{"compound": "amorphous InGaZnO4 with 6.9×10¹⁴ OH/cm²", "system": "reaction O-H* + Ru(EtCp)2 → O-Ru(EtCp)* + EtCpH (Ru(EtCp)2 = bis(ethylcyclopentadienyl)ruthenium) at a full inhibitor layer of (dimethylamino)trimethylsilane (bound by SiMe3(NMe2) + H* → SiC3H9* + C2H7N; 3.4 per nm²), less one molecule per cell,, 1.16 nm² supercell", "method": "r2SCAN+rVV10", "remark": "one patch of a glass that a learned potential made; the slab has a lower form", "Bader charge of the reacting O atom at the transition state [e]": -1.20, "Bader charge of the reacting H atom at the transition state [e]": 0.32, "Bader charge of the reacting Ru atom at the transition state [e]": 0.78, "Bader charge of the reacting C atom at the transition state [e]": -0.30}
{"compound": "gaseous W(NtBu)2⁻", "system": "doublet, anion of: bis(tert-butylimido)tungsten", "method": "ωB97X-D3(BJ)", "zero-point energy [eV]": 6.871}
{"compound": "reaction Rh(acac)(cod)* → Rh(cod)* + acac* on Rh(111) precovered with 1.3 acac per nm²", "system": "1.57 nm² cell, acac: acetylacetonate, cod: 1,5-cyclooctadiene", "method": "RPBE//rev-vdW-DF2", "energy of the transition state relative to the gas-phase reactant [eV]": 1.49}
{"compound": "reaction CH3C(O)OOH + SiH(NH2)3 → CH3COOH + Si(OH)(NH2)3 in aqueous solution", "system": "purely implicit solvation in pure water, undissociated molecules at 1 M", "method": "ωB97M-V/C-PCM//B3LYP-D4", "remark": "checked against only a few measurements", "Gibbs energy of reaction at 25 °C [kJ/mol]": -444.7}
{"compound": "amorphous indium gallium zinc oxide with an atomic ratio of In:Ga:Zn = 1:3:2", "system": "O atom (bonded to 2 Ga and 1 Zn; 3.51 Å from the defect) at an O vacancy holding one H (charge +1; as H on metal; the missing O was bonded to 1 In, 1 Ga and 1 Zn; nearest metals Zn at 1.8 Å, In at 2.2 Å, Ga at 2.7 Å, Zn at 3.3 Å and Zn at 3.7 Å)", "method": "r2SCAN", "remark": "not checked against measurements; a learned potential made the glass; without the cell's charged background, about 0.2 eV higher per unit of positive charge; with the core hole its sign may differ", "initial-state O 1s binding-energy shift (relative to its element's mean in the defect-free film) [eV]": 0.43, "initial-state O 1s binding-energy shift (relative to the same atom without the defect) [eV]": 0.07}
{"compound": "H in bcc Mo (at the Σ7 (321)[-111] STGB)", "system": "interstitial, 1.08 solute atoms/nm²", "method": "PBEsol + Landauer transport", "remark": "the same calculation in r2SCAN missed its lab check on pure metals' clean boundaries; may not be converged", "specific resistance added to the clean boundary's [fΩ m²]": 0, "specific resistance [fΩ m²]": 0.739, "mean electron reflection probability [%]": 47.7, "Landauer conductance per area [×10¹⁵ S/m²]": 0.6452}
{"compound": "Ca-doped polar orthorhombic Hf0.5Zr0.5O2 (Pca2₁) with Ca on 3.12% of cation sites and charge-compensating vacancies on 1.56% of O sites", "system": "(111) epitaxial film, -3% biaxial strain, alloy modeled by one Zr16Hf15CaO63 SQS", "method": "HSE06 on r2SCAN+rVV10 geometries", "remark": "not checked against measurements", "calculated band gap (counting any defect levels) [eV]": 5.21}
{"compound": "180-degree domain wall lying in (010) in ferroelectric Pca21 HfO2", "system": "+1% biaxial strain ⊥ polar axis, tetragonal motif kept, polar layers shifted half a cell", "method": "HSE06 on r2SCAN+rVV10 geometries", "remark": "not checked against measurements", "calculated band gap (of a single domain, on the supercell's k-mesh) [eV]": 6.10, "calculated band gap (with the walls, on the supercell's k-mesh) [eV]": 6.08, "valence band edge relative to a single domain's [eV]": 0.05, "conduction band edge relative to a single domain's [eV]": 0.02}
{"compound": "amorphous Ga-Zn oxide (Ga:Zn = 1:5)", "system": "O atom (neighbours Ga at 1.85 Å (which has 4 O), Zn at 1.97 Å (4 O), Zn at 2.00 Å (3 O), Zn at 2.41 Å (5 O); 3.09 Å from the defect) at an O vacancy (charge +1; the missing O was bonded to 4 Zn; nearest metals Zn at 1.5 Å, Zn at 2.0 Å, Zn at 2.0 Å, Zn at 2.9 Å and Zn at 3.5 Å)", "method": "HSE06 on r2SCAN geometries", "remark": "a learned potential made the glass; this form is never the stable one in HSE06", "net s spin on the atom (in its PAW sphere) [electrons]": 0.002, "net p spin on the atom (in its PAW sphere) [electrons]": 0.035}
{"compound": "gaseous MoO2(acac)", "system": "name: (acetylacetonato)dioxomolybdenum", "method": "ωB97X-D3(BJ)", "shortest Mo-O distance (center to ligand) [Å]": 1.689, "longest Mo-O distance (center to ligand) [Å]": 2.045, "smallest O-Mo-O angle [degrees]": 85, "largest O-Mo-O angle [degrees]": 118}
{"compound": "cubic yttrium(III) oxide", "space_group": "Ia-3, No. 206", "system": "oxygen interstitial, ground-state configuration in each charge state", "method": "HSE06", "remark": "not checked against measurements", "relaxation volume (charge 0) [Å³]": 7.8, "slope of the formation energy with tensile biaxial strain in the (001) plane (charge 0, minimum over orientations) [meV/%]": -102, "slope of the formation energy with tensile biaxial strain in the (001) plane (charge 0, maximum over orientations) [meV/%]": -49, "slope of the formation energy with tensile strain under uniaxial stress along [110] (charge 0, minimum over orientations) [meV/%]": -77, "slope of the formation energy with tensile strain under uniaxial stress along [110] (charge 0, maximum over orientations) [meV/%]": 10}
{"compound": "bixbyite indium sesquioxide", "system": "nitrogen interstitial, charge +2, C1 symmetry, local vibrational mode: the 2nd highest of 3, an asymmetric O-N-O stretch", "method": "r2SCAN", "remark": "its lab check passed, but had no case like this", "isotope shift of the harmonic wavenumber (¹⁵N in place of ¹⁴N at the defect's N) [cm-1]": -20.0}